With HSE06, we obtain for GaAlSe$_3$ in Cc, #9 a theoretical lowest direct bandgap of 2.43 eV.
With HSE06, we obtain for AgVWO$_6$ in P$\bar{1}$, #2 a theoretical lowest direct bandgap of 2.64 eV.